Calculated properties

crystal & system & functional & remark & reaction enthalpy at 298 K [eV] \\
\hline
reaction MoO2(acac)2(g) + 4/3 AlH3(N(CH3)3)(g) → Mo(s) + 4/3 AlH2(acac)(g) + 4/3 N(CH3)3(g) + 10/3 CO(g) + 3 H2(g) & acac: acetylacetonate & ωB97M(2) with measured sublimation enthalpies & the same calculation in ωB97M-V missed its lab check & 2.42 \\